CaTl2I4 (space group C2/m) was studied in DFT (LDA), where its electron band mass equals 0.44 m_0. Within DFT-PBEsol, BeMg₂S₄Zn (space group R3m) is found to have an electron band mass of 0.26 m_0.